Computed values

| Compound | Case | Functional | Remark | Result |
|---|---|---|---|---|
| oxygen vacancy (V_O) in amorphous indium zinc oxide with In:Zn = 1:3 | 153-atom sample no. 5 | DD-PBE0 + transition-state theory with r²SCAN prefactors | a learned potential made the glass; not checked against measurements | log10 of the effective defect diffusivity in cm²/s at 100 °C, Fermi level at the conduction band minimum, including trapping at charge 0 -21.8; log10 of the effective defect diffusivity in cm²/s at 200 °C, Fermi level at the conduction band minimum, including trapping at charge 0 -16.8; log10 of the effective defect diffusivity in cm²/s at 300 °C, Fermi level at the conduction band minimum, including trapping at charge 0 -13.6; log10 of the effective defect diffusivity in cm²/s at 400 °C, Fermi level at the conduction band minimum, including trapping at charge 0 -11.3 |
| H_i in amorphous InGaZnO4 generated with a cooling rate of 270 K/ps | 168-atom sample no. 8 | HISS + transition-state theory with r²SCAN prefactors | a learned potential made the glass; the activation energy is too high, to judge by measurements; the highest saddle's energy is only estimated | log10 D (cm²/s) at 100 °C, q = +1 -17.7; log10 D (cm²/s) at 200 °C, q = +1 -14.1; log10 D (cm²/s) at 300 °C, q = +1 -11.8; log10 D (cm²/s) at 400 °C, q = +1 -10.2 |
| H_i in a-In-Ga-O (In:Ga = 1:1) | 180-atom sample no. 3 | HSE06 (relaxed in HSE06) + transition-state theory with r²SCAN prefactors | a learned potential made the glass; the activation energy is too high, to judge by measurements | log10 D (cm²/s) at 100 °C, q = +1 -19.9; log10 D (cm²/s) at 200 °C, q = +1 -15.8; log10 D (cm²/s) at 300 °C, q = +1 -13.2; log10 D (cm²/s) at 400 °C, q = +1 -11.3 |
| H interstitial in amorphous In-Ga-Zn-O (In:Ga:Zn = 1:3:2) | 168-atom sample no. 6 | r²SCAN + transition-state theory | a learned potential made the glass; the activation energy is too high, to judge by measurements | log10 D (cm²/s) at 100 °C, q = +1 -16.2; log10 D (cm²/s) at 200 °C, q = +1 -12.9; log10 D (cm²/s) at 300 °C, q = +1 -10.7; log10 D (cm²/s) at 400 °C, q = +1 -9.2 |
| O vacancy in amorphous In–Ga–Zn–O with a cation ratio In:Ga:Zn of 4:2:3 | 168-atom sample no. 6 | HSE06 (relaxed in HSE06) + transition-state theory with r²SCAN prefactors | a learned potential made the glass; not checked against measurements; corrected for the glass's own relaxation | log10 D (cm²/s) at 100 °C, q = +2 -17.4; log10 D (cm²/s) at 200 °C, q = +2 -13.8; log10 D (cm²/s) at 300 °C, q = +2 -11.6; log10 D (cm²/s) at 400 °C, q = +2 -10.1 |
| interstitial H in amorphous Ga-Zn oxide (Ga:Zn = 1:1) | 162-atom sample no. 2 | HISS + transition-state theory with r²SCAN prefactors | a learned potential made the glass; the activation energy is too high, to judge by measurements | log10 D (cm²/s) at 100 °C, q = +1 -17.2; log10 D (cm²/s) at 200 °C, q = +1 -13.8; log10 D (cm²/s) at 300 °C, q = +1 -11.6; log10 D (cm²/s) at 400 °C, q = +1 -10.1 |
| oxygen vacancy (V_O) in amorphous gallium zinc oxide with Ga:Zn = 1:2 | 156-atom sample no. 3 | HSE06 + transition-state theory with r²SCAN prefactors | a learned potential made the glass; not checked against measurements; corrected for the glass's own relaxation | log10 of the effective defect diffusivity in cm²/s at 100 °C, Fermi level at the conduction band minimum, including trapping at charge 0 -25.8; log10 of the effective defect diffusivity in cm²/s at 200 °C, Fermi level at the conduction band minimum, including trapping at charge 0 -20.3; log10 of the effective defect diffusivity in cm²/s at 300 °C, Fermi level at the conduction band minimum, including trapping at charge 0 -16.8; log10 of the effective defect diffusivity in cm²/s at 400 °C, Fermi level at the conduction band minimum, including trapping at charge 0 -14.3 |
| H_i in a-In-Zn-O (In:Zn = 1:5) | 150-atom sample no. 1 | HSE06 (relaxed in HSE06) + transition-state theory with r²SCAN prefactors | a learned potential made the glass; the activation energy is too high, to judge by measurements | log10 D (cm²/s) at 100 °C, q = +1 -17.9; log10 D (cm²/s) at 200 °C, q = +1 -14.3; log10 D (cm²/s) at 300 °C, q = +1 -11.9; log10 D (cm²/s) at 400 °C, q = +1 -10.3 |
| H_i in a-Ga2O3 | 180-atom sample no. 1 | r²SCAN + transition-state theory | a learned potential made the glass; the activation energy is too high, to judge by measurements | log10 D (cm²/s) at 100 °C, q = +1 -18.4; log10 D (cm²/s) at 200 °C, q = +1 -14.6; log10 D (cm²/s) at 300 °C, q = +1 -12.2; log10 D (cm²/s) at 400 °C, q = +1 -10.5 |
| H interstitial in amorphous In-Ga-Zn-O (In:Ga:Zn = 1:3:6) | 154-atom sample no. 7 | HISS + transition-state theory with r²SCAN prefactors | a learned potential made the glass; the activation energy is too high, to judge by measurements | log10 D (cm²/s) at 100 °C, q = +1 -17.8; log10 D (cm²/s) at 200 °C, q = +1 -14.4; log10 D (cm²/s) at 300 °C, q = +1 -12.1; log10 D (cm²/s) at 400 °C, q = +1 -10.5 |
| H_i in a-In-Ga-O (In:Ga = 3:1) | mean over samples | HISS + transition-state theory with r²SCAN prefactors | a learned potential made the glass; the activation energy is too high, to judge by measurements | log10 D (cm²/s) at 100 °C, q = +1 -18.8; log10 D (cm²/s) at 200 °C, q = +1 -15.1; log10 D (cm²/s) at 300 °C, q = +1 -12.7; log10 D (cm²/s) at 400 °C, q = +1 -11.0 |
| an O vacancy in amorphous In-Ga-Zn oxide (In:Ga:Zn = 1:1:4) | 156-atom sample no. 5 | r²SCAN + transition-state theory | a learned potential made the glass; not checked against measurements; corrected for the glass's own relaxation | log10 D (cm²/s) at 100 °C, q = +2 -18.4; log10 D (cm²/s) at 200 °C, q = +2 -14.9; log10 D (cm²/s) at 300 °C, q = +2 -12.6; log10 D (cm²/s) at 400 °C, q = +2 -11.0 |
| an O vacancy in amorphous Ga-Zn oxide (Ga:Zn = 1:5) | 150-atom sample no. 1 | r²SCAN + transition-state theory | a learned potential made the glass; not checked against measurements | log10 of the effective defect diffusivity in cm²/s at 100 °C, Fermi level at the conduction band minimum, including trapping at charge 0 -21.1; log10 of the effective defect diffusivity in cm²/s at 200 °C, Fermi level at the conduction band minimum, including trapping at charge 0 -17.0; log10 of the effective defect diffusivity in cm²/s at 300 °C, Fermi level at the conduction band minimum, including trapping at charge 0 -14.3; log10 of the effective defect diffusivity in cm²/s at 400 °C, Fermi level at the conduction band minimum, including trapping at charge 0 -12.4 |
| H_i in a-In-Zn-O (In:Zn = 1:1) | 162-atom sample no. 3 | r²SCAN + transition-state theory | a learned potential made the glass; the activation energy is too high, to judge by measurements | log10 D (cm²/s) at 100 °C, q = +1 -15.0; log10 D (cm²/s) at 200 °C, q = +1 -12.0; log10 D (cm²/s) at 300 °C, q = +1 -10.2; log10 D (cm²/s) at 400 °C, q = +1 -8.9 |
| H_i in a-Ga-Zn-O (Ga:Zn = 2:1) | 168-atom sample no. 4 | HISS + transition-state theory with r²SCAN prefactors | a learned potential made the glass; the activation energy is too high, to judge by measurements | log10 of the effective defect diffusivity in cm²/s at 100 °C, Fermi level at the conduction band minimum, including trapping at charge -1 -22.9; log10 of the effective defect diffusivity in cm²/s at 200 °C, Fermi level at the conduction band minimum, including trapping at charge -1 -18.2; log10 of the effective defect diffusivity in cm²/s at 300 °C, Fermi level at the conduction band minimum, including trapping at charge -1 -15.1; log10 of the effective defect diffusivity in cm²/s at 400 °C, Fermi level at the conduction band minimum, including trapping at charge -1 -12.9 |
| H interstitial in amorphous In-Ga-Zn-O (In:Ga:Zn = 2:2:1) | 168-atom sample no. 4 | HSE06 + transition-state theory with r²SCAN prefactors | a learned potential made the glass; the activation energy is too high, to judge by measurements | log10 D (cm²/s) at 100 °C, q = +1 -18.6; log10 D (cm²/s) at 200 °C, q = +1 -15.1; log10 D (cm²/s) at 300 °C, q = +1 -12.9; log10 D (cm²/s) at 400 °C, q = +1 -11.3 |
| O vacancy in amorphous In–Ga–Zn–O with a cation ratio In:Ga:Zn of 2:1:2 | 161-atom sample no. 4 | HSE06 + transition-state theory with r²SCAN prefactors | a learned potential made the glass; not checked against measurements; corrected for the glass's own relaxation | log10 D (cm²/s) at 100 °C, q = +2 -20.9; log10 D (cm²/s) at 200 °C, q = +2 -16.8; log10 D (cm²/s) at 300 °C, q = +2 -14.1; log10 D (cm²/s) at 400 °C, q = +2 -12.2 |
| H interstitial in amorphous In-Ga-Zn-O (In:Ga:Zn = 3:1:2) | 168-atom sample no. 2 | HSE06 + transition-state theory with r²SCAN prefactors | a learned potential made the glass; the activation energy is too high, to judge by measurements; the highest saddle's energy is only estimated | log10 D (cm²/s) at 100 °C, q = +1 -22.1; log10 D (cm²/s) at 200 °C, q = +1 -17.6; log10 D (cm²/s) at 300 °C, q = +1 -14.7; log10 D (cm²/s) at 400 °C, q = +1 -12.7 |
| O vacancy in amorphous In–Ga–Zn–O with a cation ratio In:Ga:Zn of 4:1:1 | 174-atom sample no. 2 | HSE06 + transition-state theory with r²SCAN prefactors | a learned potential made the glass; not checked against measurements; the highest saddle's energy is only estimated; corrected for the glass's own relaxation | log10 D (cm²/s) at 100 °C, q = +2 -21.6; log10 D (cm²/s) at 200 °C, q = +2 -17.3; log10 D (cm²/s) at 300 °C, q = +2 -14.6; log10 D (cm²/s) at 400 °C, q = +2 -12.7 |
| interstitial H in amorphous In-Ga-Zn oxide (In:Ga:Zn = 1:1:2) | 162-atom sample no. 2 | HISS + transition-state theory with r²SCAN prefactors | a learned potential made the glass; the activation energy is too high, to judge by measurements | log10 D (cm²/s) at 100 °C, q = +1 -18.3; log10 D (cm²/s) at 200 °C, q = +1 -14.9; log10 D (cm²/s) at 300 °C, q = +1 -12.7; log10 D (cm²/s) at 400 °C, q = +1 -11.2 |
| O vacancy in amorphous In–Ga–Zn–O with a cation ratio In:Ga:Zn of 1:4:1 | 174-atom sample no. 3 | HSE06 + transition-state theory with r²SCAN prefactors | a learned potential made the glass; not checked against measurements | log10 of the effective defect diffusivity in cm²/s at 100 °C, Fermi level at the conduction band minimum, including trapping at charge 0 -25.2; log10 of the effective defect diffusivity in cm²/s at 200 °C, Fermi level at the conduction band minimum, including trapping at charge 0 -20.0; log10 of the effective defect diffusivity in cm²/s at 300 °C, Fermi level at the conduction band minimum, including trapping at charge 0 -16.5; log10 of the effective defect diffusivity in cm²/s at 400 °C, Fermi level at the conduction band minimum, including trapping at charge 0 -14.0 |
| H interstitial in amorphous In-Ga-Zn-O (In:Ga:Zn = 1:2:1) | 171-atom sample no. 3 | HSE06 (relaxed in HSE06) + transition-state theory with r²SCAN prefactors | a learned potential made the glass; the activation energy is too high, to judge by measurements | log10 D (cm²/s) at 100 °C, q = +1 -18.2; log10 D (cm²/s) at 200 °C, q = +1 -14.5; log10 D (cm²/s) at 300 °C, q = +1 -12.2; log10 D (cm²/s) at 400 °C, q = +1 -10.5 |
| oxygen vacancy (V_O) in amorphous gallium zinc oxide with Ga:Zn = 5:1 | 174-atom sample no. 4 | r²SCAN + transition-state theory | a learned potential made the glass; not checked against measurements | log10 D (cm²/s) at 100 °C, q = +2 -21.2; log10 D (cm²/s) at 200 °C, q = +2 -17.0; log10 D (cm²/s) at 300 °C, q = +2 -14.2; log10 D (cm²/s) at 400 °C, q = +2 -12.3 |
| O vacancy in amorphous In–Ga–Zn–O with a cation ratio In:Ga:Zn of 5:1:6 | 162-atom sample no. 1 | HISS + transition-state theory with r²SCAN prefactors | a learned potential made the glass; not checked against measurements; the highest saddle's energy is only estimated | log10 D (cm²/s) at 100 °C, q = +2 -18.9; log10 D (cm²/s) at 200 °C, q = +2 -15.1; log10 D (cm²/s) at 300 °C, q = +2 -12.7; log10 D (cm²/s) at 400 °C, q = +2 -10.9 |
| an O vacancy in amorphous In-Ga-Zn oxide (In:Ga:Zn = 3:1:1) | 168-atom sample no. 5 | r²SCAN + transition-state theory | a learned potential made the glass; not checked against measurements; corrected for the glass's own relaxation | log10 of the effective defect diffusivity in cm²/s at 100 °C, Fermi level at the conduction band minimum, including trapping at charge 0 -15.3; log10 of the effective defect diffusivity in cm²/s at 200 °C, Fermi level at the conduction band minimum, including trapping at charge 0 -12.7; log10 of the effective defect diffusivity in cm²/s at 300 °C, Fermi level at the conduction band minimum, including trapping at charge 0 -10.9; log10 of the effective defect diffusivity in cm²/s at 400 °C, Fermi level at the conduction band minimum, including trapping at charge 0 -9.7 |
| H_i in a-In2O3 | 180-atom sample no. 7 | HSE06 + transition-state theory with r²SCAN prefactors | a learned potential made the glass; the activation energy is too high, to judge by measurements | log10 D (cm²/s) at 100 °C, q = +1 -18.2; log10 D (cm²/s) at 200 °C, q = +1 -14.6; log10 D (cm²/s) at 300 °C, q = +1 -12.3; log10 D (cm²/s) at 400 °C, q = +1 -10.8 |
| O vacancy in amorphous In–Ga–Zn–O with a cation ratio In:Ga:Zn of 2:1:1 | 171-atom sample no. 1 | HSE06 (relaxed in HSE06) + transition-state theory with r²SCAN prefactors | a learned potential made the glass; not checked against measurements; corrected for the glass's own relaxation | log10 of the effective defect diffusivity in cm²/s at 100 °C, Fermi level at the conduction band minimum, including trapping at charge 0 -19.9; log10 of the effective defect diffusivity in cm²/s at 200 °C, Fermi level at the conduction band minimum, including trapping at charge 0 -15.8; log10 of the effective defect diffusivity in cm²/s at 300 °C, Fermi level at the conduction band minimum, including trapping at charge 0 -13.1; log10 of the effective defect diffusivity in cm²/s at 400 °C, Fermi level at the conduction band minimum, including trapping at charge 0 -11.3 |